| crystal | space group | case | theory | remark | result |
|---|---|---|---|---|---|
| reaction Al(CH3)2* + NiCl2* → Al(CH3)2Cl* + NiCl* on the Al-terminated Ni2Al3(10-11) surface | - | - | harmonic transition-state theory on RPBE//rev-vdW-DF2 | the saddle is only one stage's, and another may be higher; DFT didn't follow the whole path | base-10 logarithm of the per-site forward rate constant in s⁻¹ at 200 °C and unit coverages 8.5; base-10 logarithm of the per-site forward rate constant in s⁻¹ at 300 °C and unit coverages 9.1; base-10 logarithm of the per-site forward rate constant in s⁻¹ at 400 °C and unit coverages 9.5; common logarithm of the rate constant of the back reaction in s⁻¹ per site, at 300 °C and unit coverages 8.2 |
| pristine (010) facet of Pnma NiSi (smallest lattice constant b) | - | C atom (bonded to 3 H and C; one of 4 alike) of intact adsorbed Zr(NEtMe)4, areal coverage of 0.44 per square nanometer | RPBE ΔSCF on r2SCAN+rVV10 geometries | its lab check passed, but had no case like this; the thin slab distorts; the surface is metastable, as it has a lower form; partly dissociated, with a bond stretched by over 18% | E_B(C 1s) (E_F = 0, calibrated to one experimental line) 284.64 eV |
| vacant O site near the interface of orthorhombic-phase HfO2(100) on amorphous Al2O3 | - | distance into orthorhombic HfO2 from interface 2: 4.6 Å, site with 3 Hf bonds | HSE | one site in one model; this method missed its lab check | vertical +1 → 0 transition level above the valence band maximum of orthorhombic HfO2 5.11 eV; E_rel (q: +1 → 0, after the vertical transition) 1.01 eV; vertical 0 → +1 transition level above the valence band maximum of orthorhombic HfO2 3.02 eV; E_rel (q: 0 → +1, after the vertical transition) 1.09 eV; offset ΔQ of the potential energy minima in the configuration coordinate diagram, +1/0 3.9 amu^½ Å |
| MoI4···CH3OH precursor complex on the gas-phase protolysis pathway to Mo(CH3O)I3 + HI | - | in the S = 1 spin state | ωB97X-D3(BJ) | - | S − ΣS(free reactants) at 298 K, 1 bar -142.7 J/(mol K); sum of Hirshfeld charges on the atoms of the first reactant -0.16 e; net spin population on the first reactant fragment 1.96 |
| gaseous HfCp2Me | - | name: bis(cyclopentadienyl)(methyl)hafnium | binary-encounter-Bethe (BEB) theory on G0W0 levels//ωB97X-D3(BJ) | not checked against measurements | Maxwellian EII rate coefficient at kT_e = 2 eV 2.9e-15 m³/s; Maxwellian EII rate coefficient at kT_e = 3 eV 1.4e-14 m³/s; Maxwellian EII rate coefficient at kT_e = 5 eV 6.5e-14 m³/s; Maxwellian EII rate coefficient at kT_e = 10 eV 2.7e-13 m³/s |
| monoclinic ZrO2 | P21/c | Ga on Zr's site next to Hf on Zr's site, charge 0, spin 1/2, about C1 symmetry, nucleus: O with 3 Zr at 2.03 to 2.18 Å, 2.93 Å from the atom with the most spin | r2SCAN on HSE06 geometries | a lower, rearranged state exists; in a test radical the isotropic part was over 25% off the all-electron value | ¹⁷O isotropic hyperfine coupling constant -5.79 MHz; A_dip(¹⁷O) (A∥ = A_iso + 2A_dip) -5.85 MHz |
| interstitial H near the interface of Si3N4 on Si(111) | - | 5.4 Å into the amorphous Si3N4 from interface 1, bonded to 1 N at charge +1, bonded to 1 Si at charge -1, Fermi level at the VBM of Si, against H2 molecules | r²SCAN | one site in one model; not checked against measurements | defect formation energy E_f for q = +1 0.41 eV |
| theta-aluminium oxide | - | N substitutional on O adjacent to a Hf substitutional on Al, charge -1, spin 1/2, on the Al site with 6 O at a mean 1.93 Å and the O site with 4 Al at a mean 1.93 Å, about Cs symmetry, nucleus: Al with 6 O at 1.83 to 2.02 Å, 4.44 Å from the atom with the most spin | HSE | the isotropic part lacks core polarization | isotropic component of the aluminum-27 hyperfine interaction 39.0 MHz; axial part b of the aluminum-27 hyperfine interaction (A∥ = A_iso + 2b) 1.68 MHz |